ZnV2Se4 (C2/m), +1% biaxial strain in the (001) plane / PBEsol / N(E) within ~0.2 eV of EF 0.500 states/eV per atom / strain energy 1.319 meV atom⁻¹ / mean in-plane stress σ∥ (positive = tensile) 1.377 GPa
TiPtNiMg (F-43m) / BEEF-vdW / N(E) within ~0.2 eV of EF 0.840 states/eV per atom / average band velocity magnitude at EF 3.524 10⁵ m/s
La3Ni4Ga2 (C2/m), +1.6% biaxial strain in the (100) plane / rMS-RPBEl / N(E) within ~0.2 eV of EF 0.761 states/eV per atom
HfSe2 (P63/mmc) / WC / N(E) within ~0.2 eV of EF 0.180 states/eV per atom
HfZrW4 (F-43m), on the lattice of HfZrCo4 / HSE06 / N(E) within ~0.2 eV of EF 0.293 states/eV per atom
MoPt3 (Pm-3m), -1.5% biaxial strain in the (001) plane / PBEsol / N(E) within ~0.2 eV of EF 1.190 states/eV per atom / electron spin polarization in an energy window around EF 10.15 % / largest atomic spin magnetic moment 1.067 μ_B / strain energy 7.700 meV atom⁻¹ / mean in-plane stress σ∥ (positive = tensile) -5.440 GPa
Ru3Co2Rh3 (Pmm2), at 2.5 GPa / r2SCAN / N(E) within ~0.2 eV of EF 1.037 states/eV per atom / electron spin polarization in an energy window around EF 4.30 % / largest atomic spin magnetic moment 1.850 μ_B
Nb4MoIr3 (I4/mmm) / r2SCAN+SOC / N(E) within ~0.2 eV of EF 0.993 states/eV per atom